Simulation summary

crystal  space group  system  lab value  method  remark  mean electron effective mass [m_e]
alpha-Bi₂SeO₅  Aem2, No. 39  +1% uniaxial strain along [001]  -  optB88-vdW  -  0.60
Sr₂ScNbO₆  Amm2, No. 38  +3% biaxial strain in the (010) plane, other dimensions held  -  DFT-PBEsol  doubtful  1.74
RbGaO₂  Fd-3m, No. 227  -1% biaxial strain in the (001) plane  -  DFT (LDA)  -  0.31
HfSiO₄  P2/c, No. 13  at 8 GPa  -  DFT-PBEsol  -  1.48
HfZrSi₂O₈  C222, No. 21  on the lattice of HfZrTi2O8  -  DFT-PBE  -  0.50
Pb₂ZrTiO₆  P4mm, No. 99  +2.4% biaxial strain in the (001) plane  -  DFT (LDA)  doubtful  0.83
Sn₂Ge₂SeTe₃  Cm, No. 8  -  -  TPSS  doubtful: the gap is so narrow that the bands may be inverted  0.28
Ge₈SSe₇  Cm, No. 8  +2.4% biaxial strain in the (001) plane  -  DFT (LDA)  -  0.26
Pb₂AlNbO₆  Pmm2, No. 25  -  -  mBJ  doubtful  0.97
Sn₂SSe  -  nanosheet, on the lattice of Ge2SSe  -  DFT-PBE  -  1.55
Cd₃MnS₄  Amm2, No. 38  -  -  DFT-PBE  -  0.10
TlGeI₃  R3m, No. 160  -  -  DFT-PBEsol  -  0.16
Na₂Se  P6₃/mmc, No. 194  at 0.5 GPa  -  WC  -  0.17
GeSi₇C₈  Pm, No. 6  on the lattice of SnSi7C8  -  TPSS  -  0.31
BaSrZr2O6  Cmcm  +1.6% biaxial strain in the (001) plane, other dimensions held  -  mBJ  -  0.71
YIn₂AlO₆  R3, No. 146  on the lattice of ScIn2AlO6  -  DFT-PBEsol  -  0.32
BaSrTi₂O₆  P4mm, No. 99  -1.6% uniaxial strain along [110]  -  revPBE  -  0.59
SiO₂  P6₃22, No. 182  -  SiO2 (amorphous): electron mass = 0.5 m_e (film, tunnelling effective mass, thermally grown thin oxide, Fowler-Nordheim tunnelling)  PBE+D3  -  0.57
In₃P₂As  I-4m2, No. 119  -  -  DFT (LDA)  doubtful: the gap is so narrow that the bands may be inverted  0.02
Hf₃GeO₈  Pmm2, No. 25  at 12 GPa  -  DFT-PBE  -  0.47
tetragonal BiOBr  P4/nmm, No. 129  -  -  DFT (LDA)  -  0.37
Si2N2O  Cmc21  -2.4% biaxial strain in the (001) plane  -  DFT-r2SCAN  -  0.46
TiOsTe  F-43m, No. 216  -  -  DFT-r2SCAN  -  0.20
AlB₃N₄  Pmm2, No. 25  -  -  PBE+D3(BJ)  -  0.69